Calculated properties

initially clean, siloxane-terminated α-quartz SiO2(0001) with 2.8 O/nm² replaced by F (2 F per O), surface unit cell of 1.44 nm² by r2SCAN+rVV10 (remark: a rebuilt layer, which a real surface needn't reach; from a provisional projection) -> ⟨ICOHP⟩ of intact Si–O back bonds, before modification, surface Si sites taking up 1 added F -9.11 eV, avg. ICOHP (Si–O back bonds, intact), after modification, surface Si bound to 1 added F -9.17 eV
Al3Ru2 (space group I4/mmm, No. 139), site-exchange disorder, degree of long-range order η = 0.90, 1 for perfect order, 0 for a random alloy by PBEsol -> typical dNN(Ru–Ru) 3.01 Å, typical interatomic distance from ruthenium to the closest aluminum atom 2.50 Å, typical dNN(Al–Al) 2.69 Å
the Ta vacancy on Si-terminated CuAl2-type Ta2Si(211), ideal cut by PBEsol (remark: not checked against measurements; another, rearranged cut of this plane is lower; this ideal face wouldn't be stable in equilibrium) -> effective formation energy E_f,eff at T = 300 °C, referenced to the stoichiometric bulk 0.23 eV
the gas-phase dissociation SiMe(NMe2)3 → SiMe(NMe2)2 + NMe2 by ωB97M-V//ωB97X-D3(BJ) (remark: not checked against measurements) -> BDE at 0 K 4.27 eV
amorphous InGaZnO_x (In/Ga/Zn molar ratio 1/3/2), Ga atom (bonded to 4 O at 1.84 to 1.94 Å), sample 3, generated by quenching, no defect introduced by LAK on r2SCAN geometries (remark: such values missed their lab check; a learned potential made the glass) -> ⁷¹Ga quadrupole coupling C_Q (eQV_zz/h) 33.0 MHz
the aqueous equilibrium [GaF3(H2O)3] + F⁻ ⇌ [GaF4(H2O)2]⁻ + H2O by r2SCAN-D4/SMD//B3LYP-D4 with 12 explicit outer waters (remark: the same calculation in ωB97M-V/SMD missed its lab check; the method's mean absolute error on like measurements is 1.9 log units) -> log K for binding at 25 °C 1.2
pristine NiSi(010) in the Pnma setting with b as the smallest lattice parameter, Ga atom (in C2H5Ga; bonded to C, and to 2 Ni of the surface) of reacted GaEt3 (split into C2H5Ga (on Ni) and 2 × C2H5 (on Si)), areal coverage of 0.89 per square nanometer by RPBE ΔSCF on r2SCAN+rVV10 geometries (remark: its lab check passed, but had no case like this; the thin slab distorts; the surface is metastable, as it has a lower form; its calibration, in a metal, may not carry over; other products may be lower) -> Ga 2p3/2 binding energy (referenced to the Fermi level, calibrated to one measured line) 1116.63 eV
amorphous InGaZnO4, O atom (neighbours Ga at 1.83 Å (which has 4 O), Zn at 2.02 Å (5 O), In at 2.06 Å (5 O)), defect-free, quenched sample 5, 1 eV broadening, energy scale calibrated to ZnO's measured peak by LAK with a full core hole on r2SCAN geometries (remark: not checked against measurements; a learned potential made the glass) -> O K-edge XANES peak height (absolute cross section, peak 1 of 3) 0.72 Mb, σ_abs at O K-edge peak 2 of 3 0.81 Mb, O K-edge absorption cross section at the 3rd of 3 peaks 0.92 Mb
gaseous CuClBr, name: bromochlorocopper by binary-encounter-Bethe (BEB) theory on Hartree-Fock orbitals with an ωB97M-V threshold (remark: not checked against measurements; Hartree-Fock's electronic state may differ from DFT's) -> electron-impact TICS at 12 eV 0.400 Å², electron-impact TICS at 15 eV 1.84 Å², electron-impact TICS at 20 eV 4.29 Å², electron-impact TICS at 30 eV 7.25 Å², electron-impact TICS at 50 eV 9.53 Å², electron-impact TICS at 70 eV 9.88 Å²
hafnium zirconate (space group Pc, No. 7), substitutional cobalt on the hafnium site, spin-polarized, total moment 4 μB at charge state +1 and 5 μB at charge state 0, not the lowest-energy structure but a metastable one at charge state +1 by r²SCAN (remark: the same atoms are lower as another defect; may be a broken-symmetry spin state; a lower electronic state was found; the spin is unsure; the host also self-traps holes; such barriers missed their lab check, and real ones can be far lower) -> classical hole trapping barrier from configuration-coordinate potential energy curves, defect charge 0 before capture 0.09 eV
amorphous Si3N4 surface with 4.3 F/nm² and 4.3 NH/nm², etch step (*N)2SiF2 + HF(g) → (*N)SiF3 + *NH (HF breaking the Si-N back bond; once the site has reacted with 1 HF), cleavage of the 1.72 Å bond of the Si initially coordinated by F at 1.58 and 1.58 Å and N at 1.72 and 1.74 Å, cell area 1.16 nm² by HSE06-D3(BJ)//r2SCAN+rVV10 (remark: not checked against measurements; one patch of a glass that a learned potential made; one site of one small amorphous model; the surface is metastable, as it has a lower form) -> energy change on adsorption of the intact reactant (negative if bound) -0.39 eV, ΔE_rxn (separated reactants → product, best site found) -1.38 eV
clean Mo(110), ordered monolayer of the alcohol C18H38O (R-OH → RO* + ½ H2, R = octadecyl) by rev-vdW-DF2 (remark: this kind of calculation missed its lab check) -> grafting density giving the lowest per-molecule energy (of 3.58, 4.09 and 4.77) 3.58 molecules/nm²